{"formula": "Zr2TiCu", "sg": "P4/mmm", "case": "(110) surface, 10.8 Å film", "xc": "DFT (r2SCAN)", "work function [eV]": 3.86}
{"formula": "cubic RhIn2", "sg": "Fm-3m, cubic", "case": "(111) slab, d_slab = 10.9 Å", "xc": "mBEEF", "remark": "doubtful", "density of states within about 0.2 eV of the Fermi level [states/eV per atom]": 0.503}
{"formula": "rhombohedral Hf2CSn", "sg": "R-3m, rhombohedral", "xc": "DFT (r2SCAN)", "density of states within about 0.4 eV of the Fermi level [states/eV per atom]": 0.428}
{"formula": "orthorhombic La3As2S", "sg": "Immm, orthorhombic", "case": "(100) slab, d_slab = 8.5 Å", "xc": "hybrid DFT (HSE06)", "calculated band gap [eV]": 0.00}
{"formula": "ZrNbSi2As2", "sg": "P4mm", "xc": "HSEsol", "density of states within about 0.4 eV of the Fermi level [states/eV per atom]": 0.214}
{"formula": "CaZn2P2", "sg": "P-3m1", "case": "(10-11) surface, 12.3 Å film", "xc": "DFT (LDA)", "remark": "doubtful: it includes the strain energy of another functional's geometry", "surface energy [J/m²]": 1.10}
{"formula": "Pd3In7", "sg": "Im-3m", "case": "Sb substituting for Pd, 1 in 12", "xc": "vdW-DF2", "density of states within about 0.4 eV of the Fermi level [states/eV per atom]": 0.406}
{"formula": "hexagonal TaCo", "sg": "P63/mmc, hexagonal", "xc": "PBEsol+SOC", "density of states within about 0.4 eV of the Fermi level [states/eV per atom]": 1.176}
{"formula": "monoclinic ordered Sn1.5Si1.5N4", "sg": "C2, monoclinic", "case": "neutral tin vacancy defect (site 2 of 2), calculated in a cell of 28 atoms", "xc": "GW (G0W0@r2SCAN)", "calculated widest gap near the Fermi level [eV]": 1.073, "calculated gap between filled and empty levels [eV]": 1.073}
{"formula": "hexagonal Zr6CoIn2", "sg": "P-62m, hexagonal", "xc": "optB88-vdW", "density of states within about 0.4 eV of the Fermi level [states/eV per atom]": 1.169}
{"formula": "tetragonal ordered ZnTe0.5S0.5", "sg": "P-4m2, tetragonal", "xc": "DFT (PBEsol)", "remark": "doubtful", "mean electronic relative permittivity": 7.819, "long-wavelength refractive index (mean over directions)": 2.796}
{"formula": "monoclinic Bi5SbS3Te6", "sg": "Cm, monoclinic", "case": "freestanding sheet, 1 ML", "xc": "r2SCAN+D3(BJ)", "mean distance to the nearest neighbour [Å]": 2.931, "height between the outermost atoms [Å]": 7.659, "lattice constant a [Å]": 4.233, "lattice constant b [Å]": 22.01}
{"formula": "tetragonal KTaN2", "sg": "I-42d, tetragonal", "case": "(110) slab, d_slab = 4.1 Å", "xc": "r2SCAN+rVV10", "electron affinity [eV]": 2.62}
{"formula": "rhombohedral In2S", "sg": "R-3m, rhombohedral", "case": "thallium at the indium position (3-fold site), substitution level 1/16", "xc": "DFT (r2SCAN)", "density of states within about 0.4 eV of the Fermi level [states/eV per atom]": 0.311}
{"formula": "tetragonal HfPt9Zn2", "sg": "P4/mmm, tetragonal", "case": "neutral platinum vacancy defect (site 4 of 4), calculated in a cell of 24 atoms", "xc": "hybrid DFT (HSE06)", "density of states within about 0.4 eV of the Fermi level [states/eV per atom]": 0.528}
{"formula": "Pd4SeS7", "sg": "P3m1", "xc": "HSE06+D3(BJ)", "formation energy [eV per atom]": -0.32}
{"formula": "monoclinic Co4PdPt3", "sg": "Cm, monoclinic", "xc": "EAM (force field)", "shear modulus (Hill average) [GPa]": 51.48, "Young's modulus (Hill average) [GPa]": 143.8, "highest zone-centre vibration of the computed cell [cm⁻¹]": 307.5, "Poisson's ratio (Hill average)": 0.397, "longitudinal speed of sound in a polycrystal [km/s]": 4.460, "transverse speed of sound in a polycrystal [km/s]": 1.845}
{"formula": "rhombohedral AcGaF6", "sg": "R-3m, rhombohedral", "case": "(11-20) slab, d_slab = 3.6 Å", "xc": "hybrid DFT (HSE06)", "calculated band gap [eV]": 7.96}
{"formula": "hexagonal Ti3N", "sg": "P6322, hexagonal", "case": "neutral interstitial argon, calculated in a cell of 24 atoms", "xc": "hybrid DFT (HSE06)", "remark": "doubtful: the average over energy may be far from the value at the Fermi level itself, and can even change the other way", "density of states within about 0.4 eV of the Fermi level [states/eV per atom]": 0.407}
{"formula": "orthorhombic Nb8Ge", "sg": "Fmmm, orthorhombic", "xc": "PET-OMat-S (machine-learned potential)", "bulk modulus [GPa]": 166}
{"formula": "tetragonal ordered Hf0.75Ti0.25Ir3", "sg": "P4/mmm, tetragonal", "case": "neutral hafnium vacancy defect (site 1 of 2), relative to the pure elements, supercell of 32 atoms", "xc": "DFT (r2SCAN)", "formation energy [eV]": 6.30}
{"formula": "rhombohedral Na2PdCl6", "sg": "R-3, rhombohedral", "case": "freestanding sheet, 1 ML", "xc": "TASK", "ionization energy [eV]": 8.36}
{"formula": "tetragonal Ca2SrFeO6", "sg": "I4/m, tetragonal", "xc": "PBEsol+DMFT", "largest lasting moment of a d shell in the paramagnet [μB]": 2.812, "largest instantaneous moment of a d shell [μB]": 3.088}
{"formula": "MnCu4In", "sg": "P63mc", "case": "(10-10) surface, 4.2 Å film", "xc": "hybrid DFT (HSE06)", "magnetic moment [μB per atom]": 0.75}